NbVC [P3m1, no. 156], neutral Nb monovacancy (site 1 of 3), 36 atoms/cell; HSE06; N(E) within ~0.4 eV of E_F 0.393 states/eV per atom
Cu2InO4 [I41/a], neutral In-on-Cu antisite, 28-atom cell; LDA; N(E) within ~0.4 eV of E_F 0.428 states/eV per atom; total magnetic moment per cell 0.000 μB; largest single-site spin moment (m_max) 0.000 μB
BaCrNiAs2 [I-4m2, no. 119]; WC; N(E) within ~0.4 eV of E_F 0.536 states/eV per atom; electron spin polarization in an energy window around E_F 46.95 %; largest single-site spin moment (m_max) 2.233 μB
In4Al2P3Sb3 [R3]; MS0; N(E) within ~0.4 eV of E_F 0.067 states/eV per atom
Ba3CuIn [C2/m, no. 12], neutral Ba monovacancy (4-fold site), 30 atoms/cell; r2SCAN+D3(BJ)-ATM (remark: doubtful: a reported test of magnetic order or of stability may not show what is said of it); N(E) within ~0.4 eV of E_F 0.906 states/eV per atom
Y2BiO2 [I4/mmm, no. 139], Cr on the Bi site, substituted fraction x = 1/5; r2SCAN+rVV10 (remark: doubtful: the average over energy may be far from the value at the Fermi level itself, and can even change the other way); N(E) within ~0.4 eV of E_F 0.103 states/eV per atom; electron spin polarization in an energy window around E_F 48.51 %
La3Ir2 [R-3, no. 148], Sr on the La site (10-fold site), 11.1% Sr doping; WC; N(E) within ~0.4 eV of E_F 0.687 states/eV per atom
Au5Ag4 [I4/mmm, no. 139], neutral interstitial Ag, 27 atoms/cell; HSE06; N(E) within ~0.4 eV of E_F 0.258 states/eV per atom
TiPt9Pd2 [P4/mmm, no. 123]; LDA; N(E) within ~0.4 eV of E_F 1.154 states/eV per atom
TaSn3SSe7 [P3m1, no. 156], Y on the Ta site, substituted fraction x = 1/4; r2SCAN+SOC; N(E) within ~0.4 eV of E_F 0.147 states/eV per atom
Ta2WMoC4 [P3m1], Nb substituting for Ta (site 1 of 2), 1 in 8; vdW-DF3-opt2; N(E) within ~0.4 eV of E_F 0.494 states/eV per atom
Ba2MgAu4Si3 [P-4m2, no. 115]; HSE06; N(E) within ~0.4 eV of E_F 0.336 states/eV per atom
ordered Sn0.6Ge0.3Si0.1 [Cm, no. 8], neutral Sn monovacancy (site 2 of 6), 30 atoms/cell; HSE06; N(E) within ~0.4 eV of E_F 0.212 states/eV per atom
Ti2Nb2CN3 [P4mm, no. 99], neutral C antisite on the N site (site 3 of 3), 32 atoms/cell; r2SCAN; N(E) within ~0.4 eV of E_F 0.407 states/eV per atom
Nb14WZn [P4/mmm, no. 123], neutral W antisite on the Nb site (site 2 of 5), 32 atoms/cell; HSE06; N(E) within ~0.4 eV of E_F 0.851 states/eV per atom
Ga5N4As [R3m, no. 160]; r2SCAN; N(E) within ~0.4 eV of E_F 0.079 states/eV per atom
USAs [P4/nmm, no. 129], neutral As antisite on the S site, 24 atoms/cell; rVV10; N(E) within ~0.4 eV of E_F 1.453 states/eV per atom; electron spin polarization in an energy window around E_F 72.66 %; total magnetic moment per cell 17.68 μB; largest single-site spin moment (m_max) 1.939 μB
ordered Sn0.2Ge0.6Si0.2 [Cm, no. 8], neutral Si monovacancy (site 2 of 2), 30 atoms/cell; HSE06; N(E) within ~0.4 eV of E_F 0.174 states/eV per atom
Hf4NiSi [P4/mcc, no. 124], neutral Hf antisite on the Ni site, 24 atoms/cell; PBEsol; N(E) within ~0.4 eV of E_F 0.915 states/eV per atom
Ti3IrO [I4/mcm, no. 140], Fe on the Ir site, substituted fraction x = 1/8; HSE06; N(E) within ~0.4 eV of E_F 0.426 states/eV per atom
V2Pt9Ag [P4/mmm, no. 123], Au on the Pt site (site 1 of 4), substituted fraction x = 1/18; PBEsol; N(E) within ~0.4 eV of E_F 0.916 states/eV per atom; electron spin polarization in an energy window around E_F 26.38 %; largest single-site spin moment (m_max) 0.543 μB
Sr4SbTe3 [Pm-3m, no. 221]; r2SCAN+SOC; N(E) within ~0.4 eV of E_F 0.514 states/eV per atom
La2Pd2Bi [P4/mbm, no. 127], neutral Bi antisite on the Pd site, 30 atoms/cell; HSE06; N(E) within ~0.4 eV of E_F 0.457 states/eV per atom
La2PtGa [P21/m]; SG4; N(E) within ~0.4 eV of E_F 0.978 states/eV per atom
Hf2TiNbSi8 [Pm, no. 6]; rev-vdW-DF2; N(E) within ~0.4 eV of E_F 0.364 states/eV per atom
Cu3AsS2Se2 [Fmm2, no. 42]; r2SCAN+rVV10+SOC; N(E) within ~0.4 eV of E_F 0.276 states/eV per atom
Y5Ir2Sb [I4/mcm, no. 140], La on the Y site (3-fold site), 10% La doping; PBEsol; N(E) within ~0.4 eV of E_F 0.869 states/eV per atom
BiSb2Te4 [R-3m, no. 166], neutral Sb antisite on the Te site (3-fold site), 28 atoms/cell; rVV10 (remark: doubtful); N(E) within ~0.4 eV of E_F 0.417 states/eV per atom
Ti2MoCo9 [R3m, no. 160], neutral Co monovacancy (site 1 of 3), 36 atoms/cell; PBEsol; N(E) within ~0.4 eV of E_F 1.305 states/eV per atom
BaAu2In [R-3m, no. 166], La on the Ba site, substituted fraction x = 1/8; optB88-vdW; N(E) within ~0.4 eV of E_F 0.585 states/eV per atom
Sr6Au9Ag3Al10Cd2 [P2, no. 3], far configuration; HISS; N(E) within ~0.4 eV of E_F 0.379 states/eV per atom
La2PdAs2 [P63/mmc], neutral As-on-Pd antisite, 30-atom cell; PBEsol; N(E) within ~0.4 eV of E_F 0.317 states/eV per atom